compound  space group  case  method  remark  result
LiNbO3-type lithium tantalate  -  silver-on-tantalum substitution, each chemical potential set to the energy per atom of the pure element  r2SCAN with HSE06 band edges  not checked against measurements  formation energy with the Fermi level at midgap 12.08 eV; most stable charge state with the Fermi level at midgap -2 e
ZnO (zinc(II) oxide)  -  pair made of a copper-on-zinc substitution and an oxygen-site vacancy, total spin moment of 0 μB in the +1 charge state and 1 μB in the 0 charge state  HISS  a lower electronic state was found; one charge is never the lowest (negative U); from an extrapolated curve; such values missed their lab check  energy released on relaxing charge state 0 from the equilibrium geometry of charge state +1 to its own 3.30 eV
α-cristobalite SiO2 (101) with silanol number αOH = 4.9 nm⁻² (single silanols)  -  adsorbed product of the step O-Cu(hfac)* + N2H4 → O-Cu(NHNH2)* + Hhfac (earlier: Cu(hfac)2 binds at O-H and loses hfac as Hhfac), surface coverage 0.61 nm⁻²  r2SCAN on r2SCAN+rVV10 geometries  the product may have lower forms  change in vacuum level on adsorption (after minus before) -0.32 eV
monoclinic zirconium dioxide  -  palladium-on-zirconium substitution, total spin moment of 0 μB in the -2 charge state and 1 μB in the -3 charge state  DFT-HSE06  the host also self-traps holes; such values missed their lab check  PL band width W(0 K) for hole capture by the -3 state 0.62 eV
AlP (F-43m) with Ge on 3.12% of the P sites (7.6×10²⁰ cm⁻³)  -  periodic array of neutral dopants, at the undoped r2SCAN lattice, site symmetry -43m, no spin-orbit coupling  HSE06 on r2SCAN geometries  not checked against measurements; another form is close in energy, and other methods may prefer it; its carriers are neither clearly free nor bound; the valence band edge is ill-defined  mean energy of the majority-spin Ge p level in the valence band (above the valence band edge) -0.29 eV; bottom of the majority-spin Ge p level in the valence band (above the valence band edge) -0.29 eV; top of the majority-spin Ge p level in the valence band (above the valence band edge) -0.29 eV; filling of the majority-spin Ge p level in the valence band 100 %; share on Ge of the majority-spin Ge p level in the valence band 33 %
sapphire (aluminum oxide)  -  pair made of a carbon-on-oxygen substitution and a calcium-on-aluminum substitution, charge 0, spin 1/2, about C1 symmetry, nucleus: Al with 6 O at 1.84 to 2.02 Å, 2.56 Å from the atom with the most spin  DD-PBE0 on HSE06 geometries  this charge is never the stable one  ²⁷Al nuclear quadrupole coupling constant (NQCC) 2.01 MHz; spin density integrated over the atom's Voronoi cell 0.005 electrons
YAG (Y3Al5O12)  Ia-3d  Pd on Y's site, in the growth that favours it most, with chemical potentials relative to the elements of -0.09 eV for Pd and -8.43 eV for Y  r2SCAN with HSE06 band edges  an unsure finite-size correction; not checked against measurements  E_form at the VBM (q = +3) 0.16 eV; E_form at the VBM (q = -3) 14.98 eV
amorphous mixed oxide of indium, gallium and zinc in the atomic proportions 1:3:6  -  Zn atom (bonded to 4 O; 3.22 Å from the defect) at interstitial H (charge +1; as a hydroxyl; nearest metals Zn at 2.4 Å, Zn at 2.4 Å, Zn at 2.5 Å, In at 2.8 Å and Ga at 2.8 Å)  DFT-r2SCAN  not checked against measurements; a learned potential made the glass; includes a lasting rearrangement of the glass; without the cell's charged background, about 0.2 eV higher per unit of positive charge; with the core hole its sign may differ  Zn 1s binding energy shift in the initial-state approximation, relative to the Zn mean in the pristine film 0.45 eV; initial-state Zn 1s core-level binding energy shift relative to the same atom in the defect-free structure 0.22 eV
short-circuited bottom SrRuO3(001) (SrO-terminated) / tetragonal P4mm BaTiO3(001) / top SrVO3(001) (SrO-terminated) capacitor  -  17 cation planes thick, ending in TiO2, cubic perovskite SrRuO3 and cubic perovskite SrVO3 strained to fit the film, abrupt single-domain model, polarized away from the top interface, reached by spontaneous reversal from the opposite polarity  spin-polarized r2SCAN+rVV10 on geometries relaxed without spin  the same calculation in HSE06 missed its lab check; sensitive to spin; a band edge is near the Fermi level in r2SCAN+rVV10, so carriers may spill into the film  Φn (P pointing away from the interface) 0.58 eV; φBn at the interface where P points from the film into the electrode 0.06 eV; φBp at the interface where P points from the electrode into the film 1.64 eV; Schottky barrier for holes ΦBp (P toward the contact) 2.16 eV
amorphous oxide of In and Zn in the atomic ratio 1:2  -  O atom (bonded to 2 In and 2 Zn; to 2 In and 3 Zn without the defect; 3.44 Å from the defect) at an O vacancy holding two H (charge +2; as one H on metal and a hydroxyl; the missing O was bonded to 2 In and 2 Zn; nearest metals In at 2.1 Å, Zn at 2.1 Å, Zn at 2.4 Å, In at 2.8 Å and Zn at 3.0 Å)  HSE06 on r2SCAN geometries  such values missed their lab check; a learned potential made the glass  C_Q(¹⁷O) 1.53 MHz
decomposition of CoCl2* to CoCl* + Cl* on Co/Si-terminated CoSi(100) preloaded with 8.5 Cl/nm²  -  slab cell with a surface area of 1.17 nm²  harmonic transition-state theory on rev-vdW-DF2  this method missed its lab check on clean surfaces' barriers; the barrier may be too high, as the path starts above the reactants' lowest state; the surface itself rearranges; the layer rearranges into a higher form than its reference, and a lower one may exist; any barrier to entering the layer is left out; only an estimate, as no saddle converged  log10(sr) at 300 °C, with sr the reactive sticking coefficient without blocking by the layer -7.0
adsorbate-free Co(0001)  -  band of the symmetric C-H stretch of CH3 bonded to C (one mode per cell) at the reacting site after the step EtSH → SEt* + H* (EtSH dissociates at a bond to H), 0.8 nm² per periodic cell  rev-vdW-DF2  not checked against measurements; the product may have lower forms  surface-normal component of the infrared intensity per cell 3.9 km/mol
silicon dangling bond (three carbon neighbors) with added chlorine near the interface between SiO2 and the polar faces of 4H-SiC (model 2)  -  0.8 Å deep in 4H-SiC, interface 1, Si-face (0001) 4H-SiC/SiO2  DFT-HSE06  one site in one model; the site was built around H, so may be tight; a lower structure may be missing; not checked against measurements  ΔE_rxn of passivation by atom exchange with molecular Cl2 (< 0 if exothermic, mid-gap Fermi level in 4H-SiC) -1.11 eV; passivation energy ΔE_pass with HCl as precursor and 1/2 H2 as by-product (negative = exothermic), EF at midgap of 4H-SiC -0.13 eV
oxygen vacancy with 2 adjacent Hf replaced by 2 Al near the interface between amorphous HfO2 and amorphous SiO2  -  at a depth of 1.2 Å in amorphous HfO2 from interface 1  TASK  one site in one model; shallow levels aren't counted; a nearby site is lower; a lower state of another sort isn't counted; includes a wider rearrangement of the stack  most stable defect charge state with the Fermi energy at the amorphous HfO2 valence-band edge 0.00 e; equilibrium charge state at EF = EC in a-HfO2 -2 e
vacant O site near the interface of orthorhombic-phase Hf0.5Zr0.5O2(100) on amorphous SiO2  -  1.8 Å into the amorphous SiO2 from interface 1, total charge 0, reaction: Si-Si + HF → Si-F + H-Si  DFT-r2SCAN  one path at one site in one model; an end point may not be fully relaxed; may include a change elsewhere in the stack; not checked against measurements  energy barrier from the initial state to the transition state 1.64 eV
the reaction RhCp(CO)2(g) + 29/4 O2(g) → Rh(s) + 7 CO2(g) + 5/2 H2O(g)  -  -  ωB97M-V with measured sublimation enthalpies  this method missed its lab check  change in enthalpy on reaction, ΔH, at 298 K -32.91 eV
amorphous HfO2 with a surface OH density of 6.7 nm⁻²  -  surface O atom (bonded to H and Hf, and to Si of the adsorbate; 1.3 Å below the adsorbate-free surface's top heavy atom) beside intact adsorbed SiH2, surface coverage 0.84 nm⁻²  r2SCAN+rVV10  one small patch, and a learned potential made the glass; at best metastable, as a reacted form is lower; a bond of the surface opens  interatomic distance between bonded O and H atoms 0.96 angstrom; interatomic distance between bonded O and Hf atoms 2.37 angstrom; O–Si bond length to the adsorbate 1.75 angstrom
the aqueous cleavage of the Ge-Ge bond of GeH2(OH)-GeH3 (a cluster model of germanium) by HF with H3O⁺  -  3 further explicit waters, etchant at 1 mol/L, its parts already together, direct path with no adduct  r2SCAN-D4/SMD//B3LYP-D4  this method missed its lab check; the change with temperature is unreliable; ωB97M-V's barriers for Ge and SiGe are far above those from measured etch rates  lg(k/s⁻¹) per bond from Eyring theory at 80 °C and c(preassociated etchant) = 1 mol/L -10.6
gaseous InMe2(NCO)  -  name: (isocyanato)dimethylindium  G0W0@ωB97X-D3(BJ)//ωB97X-D3(BJ)  not checked against measurements  negative of the energy of occupied level 2 relative to vacuum, counted from the highest, degenerate levels grouped 10.3 eV; negative of the energy of occupied level 3 relative to vacuum, counted from the highest, degenerate levels grouped 10.6 eV; negative of the energy of occupied level 4 relative to vacuum, counted from the highest, degenerate levels grouped 12.1 eV; negative of the energy of occupied level 5 relative to vacuum, counted from the highest, degenerate levels grouped 14.4 eV; negative of the energy of occupied level 6 relative to vacuum, counted from the highest, degenerate levels grouped 14.8 eV; negative of the energy of occupied level 7 relative to vacuum, counted from the highest, degenerate levels grouped 15.7 eV
H-Ge(111) surface with each top Ge atom singly terminated  -  etch step (*Ge)SiCl3 + H2O(g) → *GeH + SiCl3(OH)(g) (H2O breaking the last Si-Ge back bond), A_cell = 1.25 nm²  HSE06-D3(BJ)//r2SCAN+rVV10 with a ωB97M-V cluster correction  not checked against measurements  reactant adsorption energy (negative if bound) -0.18 eV; net energy change from isolated reactants to isolated products -0.36 eV; final-state energy relative to the separated reactants (products still adsorbed) -0.74 eV; desorption energy of the gas-phase product 0.38 eV
Si4O5N2 glass  -  reaction Si-O + H2 → Si-H + H-O of one molecule with one Si-O bond, at one 1.65 Å bond picked for a low transition state and for a low product, with the attacked Si bonded to 2 O and 2 N, and the leaving O to 2 Si at an angle of 91° to the bond, with the molecule beside it, before it reacts  r2SCAN+rVV10  a learned potential made the glass  internuclear distance r between the attacked silicon and the leaving oxygen 1.66 angstrom; distance from the molecule-derived attacking H to the attacked Si site 2.23 angstrom; internuclear distance r between the attacking and transferred H atoms of the molecule 0.74 angstrom; distance between the leaving O and the transferred H 2.37 angstrom
Cu2O  Pn-3m  Ni migration by the interstitial mechanism, path: the lowest for long-range travel, charge +1  DFT-HSE06  a rival form or path lies close; the supercell may bias an open shell's anisotropy; not checked against measurements  lowest eigenvalue of the saddle-point elastic dipole tensor relative to the orientation-averaged ground state (positive for lattice expansion) -6.7 eV; ΔP2 (ΔP1 ≤ ΔP2 ≤ ΔP3), principal values of the saddle-point elastic dipole minus the orientation-averaged ground-state dipole, positive = expansive -4.1 eV; largest principal value of the saddle-point elastic dipole tensor relative to the orientationally averaged ground-state dipole tensor (positive for lattice expansion) -3.8 eV
single Ti adatom on monolayer h-BN under 1.5% of biaxial tension  -  -  r2SCAN+rVV10  this method missed its lab check on barriers  hopping barrier along the easiest diffusion direction 0.215 eV
W2C (tungsten semicarbide)  No. 162  interstitial nitrogen (N_i) diffusion, N on the C site with that atom kicked out in the ground state, along the fastest diffusion direction, in the (001) plane  PBEsol + harmonic transition-state theory on rescaled r2SCAN geometries and vibrations  not checked against measurements; the lowest interstitial has a host atom off its site, which may take a high barrier to reach; in the undisturbed crystal it would dissolve less, bind to vacancies more strongly and perhaps move faster; one saddle of the network is mostly a move of host atoms, with an assumed prefactor; most of the impurity would be trapped at vacancies, so a measured diffusivity would be lower; reaching this path from the most stable site may cost more  log₁₀[D(100 °C)/(m² s⁻¹)] -24.2; log₁₀[D(400 °C)/(m² s⁻¹)] -16.6; log₁₀[D(800 °C)/(m² s⁻¹)] -13.1; effective activation energy of diffusivity, −kB d(ln D)/d(1/T), at 400 °C 1.25 eV; log₁₀[D₀/(m² s⁻¹)] at 400 °C -7.2